crystal & theory & remark & result \\
\hline
LuVO$_4$ (100) (I4$_1$/amd) on top of CsAgO (110) (I4/m) & r2SCAN+rVV10 & - & work of separation per unit area 0.37 J/m^2; minimum interfacial distance 2.82 Å; interface dipole potential 1.71 eV \\
Pt$_3$Ge (101) (I4/mcm) on top of PrMg (111) (Pm$\bar{3}$m) & r2SCAN+rVV10 & - & work of separation per unit area 4.87 J/m^2; minimum interfacial distance 2.61 Å; ΔΦ (Pt$_3$Ge relative to PrMg) 2.89 eV \\
Cu (111) (Fm$\bar{3}$m) on top of Ni (111) (Fm$\bar{3}$m) & r2SCAN+rVV10 & - & work of separation per unit area 4.25 J/m^2; minimum interfacial distance 2.49 Å; ΔΦ (Cu relative to Ni) 0.08 eV \\
AgGaSe$_2$ (101) (I$\bar{4}$2d) on top of InP (110) (F$\bar{4}$3m) & r2SCAN+rVV10 & - & work of separation per unit area 0.65 J/m^2; minimum interfacial distance 2.40 Å; interface dipole potential 0.20 eV \\
Pb (111) on TaN (10$\bar{1}$0) (tungsten carbide structure) & r2SCAN+rVV10 & - & interface separation energy 0.91 J/m^2; work of adhesion (capped at twice the metal surface energy) 0.91 J/m^2; θ$_c$ 16 degrees; interfacial spacing d 2.58 Å \\
Rh (111) on Sr$_2$TiO$_4$ (001) (K2NiF4 type) & r2SCAN+rVV10 & this method failed a lab check: a work of adhesion's change between two substrates & interface separation energy 1.13 J/m^2; work of adhesion (capped at twice the metal surface energy) 1.13 J/m^2; θ$_c$ 125 degrees \\
Sr$_4$As$_2$O (110) (I4/mmm) on top of Mg$_3$Sb$_2$ (10$\bar{1}$1) (P$\bar{3}$m1) & r2SCAN+rVV10 & - & work of separation per unit area 1.12 J/m^2; minimum interfacial distance 2.00 Å; interface dipole potential -2.11 eV \\
Fe(110) on Ru-ended RuSi(111) (caesium chloride structure) & r2SCAN+rVV10 & - & interface separation energy 3.98 J/m^2; work of adhesion (capped at twice the metal surface energy) 3.98 J/m^2; θ$_c$ 66 degrees; interfacial spacing d 1.95 Å \\
ZrN (100) (Fm$\bar{3}$m) on top of HfSiO$_4$ (110) (I4$_1$/amd) & r2SCAN+rVV10 & this method failed a lab check: work of separation & work of separation per unit area 1.12 J/m^2 \\
HfZrO$_4$ (001) (P$\bar{1}$) [baddeleyite (001)] on top of Ba$_3$SiO$_5$ (001) (I4/mcm) & r2SCAN+rVV10 & - & work of separation per unit area 1.65 J/m^2; minimum interfacial distance 1.90 Å; interface dipole potential 3.43 eV \\
Bi (0001) on WSi$_2$ (110) (molybdenum disilicide type) & r2SCAN+rVV10 & - & interface separation energy 1.12 J/m^2; work of adhesion (capped at twice the metal surface energy) 0.62 J/m^2; θ$_c$ 0 degrees; interfacial spacing d 2.47 Å \\
CoAl (100) (Pm$\bar{3}$m) on top of IrSi (011) (Pnma) & r2SCAN+rVV10 & - & work of separation per unit area 4.63 J/m^2; minimum interfacial distance 2.12 Å; ΔΦ (CoAl relative to IrSi) -0.56 eV \\
Ru$_5$Si$_3$ (110) (Pbam) on top of NbN (10$\bar{1}$1) (P$\bar{6}$m2) & r2SCAN+rVV10 & - & work of separation per unit area 4.58 J/m^2; minimum interfacial distance 2.03 Å; ΔΦ (Ru$_5$Si$_3$ relative to NbN) 1.10 eV \\
Cs$_2$S$_3$ (010) (Cmc2$_1$) on top of ZnS (110) (F$\bar{4}$3m) & r2SCAN+rVV10 & - & work of separation per unit area 0.18 J/m^2; minimum interfacial distance 3.59 Å; interface dipole potential -0.80 eV \\
CdCl$_2$ (0001) (R$\bar{3}$m) on top of GeSe (100) (Pnma) & r2SCAN+rVV10 & - & work of separation per unit area 0.23 J/m^2; minimum interfacial distance 3.39 Å; interface dipole potential -0.07 eV \\
P63/mmc Ti2AlC(0001) on Pm-3m BaNbO3(100) & r2SCAN+rVV10 & - & work of separation per unit area 2.69 J/m^2; minimum interfacial distance 2.08 Å; ΔΦ (Ti$_2$AlC relative to BaNbO$_3$) 2.40 eV \\
Ca$_4$P$_2$O (001) (I4/mmm) on top of Lu$_2$O$_3$ (100) (Ia$\bar{3}$) & r2SCAN+rVV10 & - & work of separation per unit area 1.91 J/m^2; minimum interfacial distance 2.20 Å; interface dipole potential 1.68 eV \\
Cu$_2$HgSiSe$_4$ (110) (Pmn2$_1$) on top of TbAsO$_4$ (110) (I4$_1$/amd) & r2SCAN+rVV10 & - & work of separation per unit area 0.45 J/m^2; minimum interfacial distance 2.12 Å; interface dipole potential -0.46 eV \\
P-4m2 AlInP2(001) [zincblende (100)] on C2/c CaAl4O7(100) & r2SCAN+rVV10 & - & work of separation per unit area 0.83 J/m^2; minimum interfacial distance 2.10 Å; interface dipole potential 1.10 eV \\
ScTaO$_4$ (010) (P2/c) on top of Na$_2$PtO$_2$ (011) (Immm) & r2SCAN+rVV10 & - & work of separation per unit area 1.21 J/m^2; minimum interfacial distance 2.12 Å; interface dipole potential 2.56 eV \\
Cu(001) on Sr-ended SrMoO3(001) (cubic perovskite structure) & r2SCAN+rVV10 & - & interface separation energy 1.20 J/m^2; work of adhesion (capped at twice the metal surface energy) 1.20 J/m^2; θ$_c$ 114 degrees; interfacial spacing d 2.97 Å \\
MgCl$_2$ (0001) (P$\bar{3}$m1) on top of Cu$_2$ZnSiTe$_4$ (001) (I$\bar{4}$2m) & r2SCAN+rVV10 & - & work of separation per unit area 0.20 J/m^2; minimum interfacial distance 3.14 Å; interface dipole potential -0.24 eV \\
Pm-3m AuZn(110) on Imma Zn2SnO4(100) [spinel (110)] & r2SCAN+rVV10 & this method failed a lab check: work of separation & work of separation per unit area 1.49 J/m^2 \\
Al (001) on Nb$_2$C (01$\bar{1}$1) (anti-CdI2 type) & r2SCAN+rVV10 & this method failed its lab check & interface separation energy 3.12 J/m^2; work of adhesion (capped at twice the metal surface energy) 2.39 J/m^2; θ$_c$ 0 degrees \\